Simulation summary

Crystal  Space group  Method  Remark  E_mix (ref. ScHfAg and YHfAg, both Cmcm) [meV/atom]
Y3ScHf4Ag4  Cm, #8  r2SCAN+SOC  doubtful: it includes the strain energy of another functional's geometry  9.483
YScHf2Ag2  P-1, #2  MS-PBEl  doubtful: it includes the strain energy of another functional's geometry  12.11
YSc3Hf4Ag4  Cm, #8  r2SCAN+SOC  doubtful: it includes the strain energy of another functional's geometry  8.022